With r2SCAN, we obtain for Zn2SeS in P-4m2 an implicit (volume expansion) part of the temperature derivative of the energy gap at room temperature of -0.11 meV/K, a thermal-expansion term of the zero-point band-gap renormalisation of -22 meV and a ΔE<sub>g</sub>(300 K) from thermal expansion (incl. zero-point) of -41 meV.
Calculations on conduction electrons in Ag1 La1 O2 in R-3m, no. 166 with HSE06 with spin–orbit coupling yield a 300 K Seebeck coefficient when doped to 1e+18 carriers per cubic centimeter of -576 μV/K, a 300 K Seebeck coefficient when doped to 1e+19 carriers per cubic centimeter of -379 μV/K, a 300 K Seebeck coefficient when doped to 1e+20 carriers per cubic centimeter of -191 μV/K and a 300 K Seebeck coefficient when doped to 1e+21 carriers per cubic centimeter of -58 μV/K.
With r2SCAN+U, we obtain for ZnMnF6 in P-31c (at 600 K) a cubic anharmonicity of the forces at classical thermal amplitudes as a percentage of the harmonic term of 24, a four-phonon percentage of the total scattering rate of heat-carrying phonons of 18 and an off-diagonal contribution to lattice thermal conductivity in percent of 21.
Calculations on conduction electrons in Ga2 In1 Sb3 in Cc, no. 9 with r2SCAN with spin–orbit coupling (remark: The undoped crystal's own electrons and holes change the coefficient by 10 μV/K or more up to 10¹⁸ per cm³ at 600 K and up to 10¹⁹ at 900 K, and the second set's often at heavier doping and lower temperature too. Those values hang on the gap, and on giving electrons and holes the same relaxation time. r2SCAN usually makes a gap too narrow. HSE06 gives these bands a gap of 0.40 eV) yield a 300 K Seebeck coefficient when doped to 1e+18 carriers per cubic centimeter of -68 μV/K, a 300 K Seebeck coefficient when doped to 1e+19 carriers per cubic centimeter of -83 μV/K and a 300 K Seebeck coefficient when doped to 1e+20 carriers per cubic centimeter of -84 μV/K.